Calculated properties

Compound, Case, Functional, Remark, Overall reaction energy per atom removed [eV]
fluorinated α-Al2O3 (0001) surface with an F coverage of 10.2 nm⁻², "reaction Al* + 3 F* + 2 C2H6(g) → Al vacancy + AlF(C2H5)2(g) + 2 HF(g) at a top Al atom (originally bonded to 3 F and 3 O), restructured surface, 1.37 nm² supercell", ωB97M-V//r2SCAN+rVV10, "r2SCAN+rVV10 missed its lab check on which materials etch; the starting site has a lower form; the surface has many rebuilt forms, and lower ones may exist", 8.46